ScYN2 [R-3m, No. 166], (10-17) face, terminated by a half layer of Y, with N beneath, from the bulk band edges | HSE | E_vac − E_CBM: 2.05 eV